Y2Se in R-3m
functional: r2SCAN meta-GGA
highest magnetic moment on any atom: 0.13 Bohr magnetons
magnetization: 0.00 T
abs((N_↑ − N_↓)/(N_↑ + N_↓)) at EF: 0.00 %
E(lowest non-FM order) − E(FM): -16 meV per magnetic atom

InAlB2O6 in R-3
functional: a learned potential, Reuss's bound at 300 K, on a structure that the potential relaxed and DFT didn't
KR (300 K, MLIP): 195.4 GPa

Ga2Cu2SeS3 in C2
functional: Boltzmann equation in r2SCAN
relative coherence contribution to the lattice thermal conductivity at room temperature (BTE, r2SCAN): 1.42 %
r2SCAN Boltzmann-transport lattice thermal conductivity anisotropy (highest/lowest direction) at room temperature: 1.16
κ_lat along the lowest-conductivity axis (T = 300 K, BTE, r²SCAN): 8.37 W/m-K
r2SCAN BTE mode-averaged phonon linewidth normalized by frequency at room temperature: 2.54 %
average κL at room temperature (BTE, r2SCAN): 9.08 W/m-K

tetragonal Ta5Si3
functional: r2SCAN meta-GGA
compression modulus: 225 GPa

ordered Mg0.5Zn0.5S in Pna21, temperature: 300
functional: Boltzmann equation in r2SCAN+rVV10
average κL at room temperature (BTE, r2SCAN): 12.89 W/m-K
vdW-corrected r2SCAN phonon thermal conductivity κph in the direction of poorest heat conduction at room temperature: 12.37 W/m-K
r2SCAN Boltzmann-transport lattice thermal conductivity anisotropy (highest/lowest direction) at room temperature: 1.10
r2SCAN BTE mode-averaged phonon linewidth normalized by frequency at room temperature: 1.10 %
relative coherence contribution to the lattice thermal conductivity at room temperature (BTE, r2SCAN): 1.51 %

ZrBaTeO6 in P-31c
functional: r2SCAN meta-GGA
volume per atom: 16 Å³/atom

(010)-oriented Y4BaSi5O17 surface in P21/m
functional: r2SCAN meta-GGA
surface energy σ: 1.2 J m⁻²

AlFe3 in Fm-3m
functional: r2SCAN meta-GGA
width of the spectral range with hyperbolic behavior: 0.00 eV
CIELAB chroma C*ab: 8
lightness in CIE L*a*b* colour space: 80.3
a*: -1
yellowness (b*): 8
minimum principal-axis plasma energy ħω_p,min: 6.48 eV

CeOs4B4 in P42/n
functional: r2SCAN meta-GGA
crystallographic density Dx: 13.76 g cm⁻³
decomposition energy ΔEd (compound minus competing phases): -53 meV per atom
cohesive energy per atom: 7.27 eV per atom
electronic DOS g(EF): 0.00 per eV per atom

PrSbTe in P4/nmm
functional: r2SCAN, from the optical spectrum
plasma frequency of the conduction electrons: 4.16 eV

Nb6Ca4O19 in I23
functional: HSE06 hybrid DFT
calculated band gap Eg: 3.5 eV

(0001)-oriented RhLa2 surface in R-3m
functional: r2SCAN meta-GGA
surface energy σ: 0.3 J m⁻²